We ran DFT (r2SCAN) on BiNb3O9 (bismuth niobium oxide) (P21/m, monoclinic) and found that its shear modulus μ is 75.1 GPa, its E is 186 GPa, its Poisson ratio is 0.24, its D_calc is 6.27 g/cm^3, its bulk modulus is 116 GPa and its universal elastic anisotropy index is 0.77.
We ran DFT (r2SCAN) on LaCo3Si7 (lanthanum cobalt silicide) (R-3c, rhombohedral) and found that its shear modulus μ is 115 GPa, its E is 275 GPa, its Poisson ratio is 0.20, its D_calc is 5.56 g/cm^3, its bulk modulus is 151 GPa and its universal elastic anisotropy index is 0.09.
When Mg3Te4O11 (P-1, triclinic) is calculated with hybrid DFT (HSE06), the calculated bandgap is 4.2 eV.
When LiAcSi (P63/mmc) is calculated with DFT (r2SCAN), the Drude plasma energy ħΩ_p is 1.37 eV, the rms Fermi velocity ⟨v_F²⟩^(1/2) is 4.73 ×10⁵ m/s, the ρ0λ product is 128 ×10⁻¹⁶ Ω m², the ħω_p,min is 1.32 eV, the largest intraband plasma frequency is 1.40 eV and the resistivity scaling figure of merit ρλ for the best axis is 125 ×10⁻¹⁶ Ω m².
When WMnPd6 intermetallic (P4/mmm, tetragonal) is calculated with DFT (r2SCAN), the unscreened Drude plasma frequency ħω_p is 2.69 eV, the minimum principal-axis bare plasma energy ħω_p,min is 1.81 eV, the energy of the lowest plasmon mode is 8.83 eV, the fraction of incident sunlight absorbed by an opaque specimen is 36 %, the visible transmittance T_vis at a film thickness of 10 nm is 12 % and the hyperbolic bandwidth is 0.00 eV.
We ran DFT (r2SCAN) on Ta2NbIr3 (Imma) and found that its imaginary part of the dielectric constant due to interband transitions at 0.5 eV is 81, its imaginary part of the dielectric constant due to interband transitions at 0.75 eV is 56, its imaginary part of the dielectric constant due to interband transitions at 1 eV is 39, its imaginary part of the dielectric constant due to interband transitions at 1.25 eV is 33, its imaginary part of the dielectric constant due to interband transitions at 1.5 eV is 30 and its imaginary part of the dielectric constant due to interband transitions at 2 eV is 22.
We ran r2SCAN+rVV10 on C7H8ClN3O4S2 (P21, monoclinic) and found that its ΔE(VB1–VB2) is 0.00 eV.
When V3InSb5 (vanadium indium antimonide) (P6/mmm, hexagonal) is calculated with r2SCAN+rVV10, the small-sphere absorption in water over the 400–700 nm range is 12 μm²/μm³ and the small-sphere absorption in water over the 700–1350 nm range is 4.8 μm²/μm³.
We ran DFT (r2SCAN) on sternbergite (AgFe2S3) (Cmce, orthorhombic) and found that its m*h,a is 2.8 mₑ, its hole effective mass along the c axis is 3.9 mₑ and its effective hole mass parallel to b is 7.5 mₑ.
We ran DFT (r2SCAN) on YBiO4 (P2/c) and found that its mean atoms-in-molecules (AIM) charge on Y is 2.30 e, its mean atoms-in-molecules (AIM) charge on Bi is 2.56 e and its mean atoms-in-molecules (AIM) charge on O is -1.21 e.
When Mn3Rh4Ga intermetallic (I4/mmm, tetragonal) is calculated with DFT (r2SCAN), the max. atomic-sphere spin moment ms is 3.92 μ_B.
We ran r2SCAN+rVV10 on BaSnSeS (P63mc, hexagonal) and found that its ΔE(VB1–VB2) is 0.45 eV.
When Ag2BO2F (Cmcm, orthorhombic) is calculated with DFT (r2SCAN), the EFG tensor eigenvalue Vzz for Ag is -17.8 ×10²¹ V/m², the Ag-site field-gradient asymmetry parameter is 0.04, the EFG tensor eigenvalue Vzz for B is 2.28 ×10²¹ V/m², the B-site field-gradient asymmetry parameter is 0.76, the abs(CQ) for B is 2.24 MHz and the maximum boron nuclear quadrupole resonance (NQR) frequency is 1.22 MHz.
When CaAuScTe3 (calcium gold scandium telluride) (Cmcm, orthorhombic) is calculated with r2SCAN+rVV10, the electron effective mass is 0.83 mₑ.
We ran DFT (r2SCAN) on Eu3GdO4Cl4 (Pmm2, orthorhombic) and found that its atomic volume is 18 Å³/atom.
When BaMgAuAl2 intermetallic (Imm2, orthorhombic) is calculated with DFT (r2SCAN) (remark: metallic, and in good metals electrons carry most of the heat), the Pugh ratio (K/G) is 1.87, the vl is 4.13 km/s, the transverse speed of sound is 2.31 km/s, the average speed of sound is 2.57 km/s, the Debye temperature is 264 K and the κph,min is 0.58 W/(m·K).
When LiAgPtCl6 (lithium silver platinum chloride) (P-31c, trigonal) is calculated with DFT (r2SCAN), the me* in the ab plane is 3.5 mₑ and the effective electron mass in the c direction is 1.3 mₑ.
When Sr3In2Bi3 intermetallic (Cmcm, orthorhombic) is calculated with r2SCAN+rVV10, the EFG tensor eigenvalue Vzz for In is -7.82 ×10²¹ V/m², the In-site field-gradient asymmetry parameter is 0.95, the abs(CQ) for In is 146 MHz and the maximum indium nuclear quadrupole resonance (NQR) frequency is 22.4 MHz.
When V7Mo3Cr2 intermetallic (I4/mmm, tetragonal) is calculated with DFT (r2SCAN), the wavelength of the reflectance dip is 420 nm and the dip reflectance is 56 %.
We ran r2SCAN+U on Rb3CeF6 (rubidium cerium fluoride) (Fm-3m, cubic) and found that its electron effective mass is 0.56 mₑ.
We ran r2SCAN+U on CaCuGe2O6 (C2/c, monoclinic) and found that its Néel transition temperature is 10 K, its mean-field ordering temperature is 16 K, its Curie–Weiss θ is -15 K, its bandwidth of the spin-wave dispersion is 8.6 meV, its highest magnon speed is 5.0 km/s and its lowest spin-wave speed c_min is 2.2 km/s.
When CeBN2 (P-1, triclinic) is calculated with DFT (r2SCAN), the E_VBM − E_VBM(opposite spin) is 2.22 eV and the onset of opposite-spin states above the bottom of the conduction band is 0.20 eV.
When Sr2ZnHfS5 (strontium zinc hafnium sulfide) (Cmc21, orthorhombic) is calculated with r2SCAN shifted to the HSE06 gap, the long-wavelength limit of the optical refractive index n∞ is 2.40, the electronic contribution to the dielectric constant is 5.78, the 589 nm refractive index is 2.58, the long-wavelength birefringence is 0.113, the optical anisotropy Δn (589 nm) is 0.197 and the energy at which direct absorption first reaches 1 per micrometre is 2.42 eV.
When La6AgGa5 (Immm) is calculated with DFT (r2SCAN), the mean atoms-in-molecules (AIM) charge on La is 1.23 e, the mean atoms-in-molecules (AIM) charge on Ag is -1.06 e and the mean atoms-in-molecules (AIM) charge on Ga is -1.27 e.
We ran r2SCAN+rVV10 on C7H8N4S (P21, monoclinic) and found that its electron effective mass me* along the b direction is 2.7 mₑ and its electron mass parallel to the a-axis is 13 mₑ.
When HfZr3Au2 (P4mm) is calculated with DFT (r2SCAN), the DOS at the Fermi level is 0.40 per eV per atom.
When Ti4In2C (titanium indium carbide) (I41/amd, tetragonal) is calculated with DFT (r2SCAN), the shear modulus μ is 74.7 GPa, the E is 188 GPa, the Poisson ratio is 0.26, the D_calc is 6.29 g/cm^3, the bulk modulus is 127 GPa and the universal elastic anisotropy index is 0.27.
When Ag2Au3Sb (Cmmm) is calculated with DFT (r2SCAN), the 11 component of the elastic stiffness tensor in Voigt notation is 135 GPa, the 12 component of the elastic stiffness tensor in Voigt notation is 94.6 GPa, the 13 component of the elastic stiffness tensor in Voigt notation is 108 GPa, the 22 component of the elastic stiffness tensor in Voigt notation is 123 GPa, the 23 component of the elastic stiffness tensor in Voigt notation is 100 GPa and the 33 component of the elastic stiffness tensor in Voigt notation is 134 GPa.
We ran DFT (r2SCAN) on Sc6ZrS8 (scandium zirconium sulfide) (Fm-3m, cubic) and found that its wavelength of the reflectance dip is 480 nm and its dip reflectance is 4 %.
When CaIr3Sn2 intermetallic (P6/mmm, hexagonal) is calculated with DFT (r2SCAN), the EFG tensor eigenvalue Vzz for Ca is 0.19 ×10²¹ V/m², the Ca-site field-gradient asymmetry parameter is 0.00, the abs(CQ) for Ca is 0.185 MHz, the maximum calcium nuclear quadrupole resonance (NQR) frequency is 0.040 MHz, the EFG tensor eigenvalue Vzz for Sn is -16.8 ×10²¹ V/m² and the Sn-site field-gradient asymmetry parameter is 0.00.
We ran DFT (r2SCAN) on U2SbO2 (I4/mmm, tetragonal) and found that its DOS at the Fermi level is 0.73 per eV per atom.
When TlCrF3 (thallium chromium fluoride) (P4/mbm, tetragonal) is calculated with r2SCAN+U, the first-neighbor distance r(Cr–F) is 1.97 angstrom and the first-neighbor distance r(Tl–F) is 2.98 angstrom.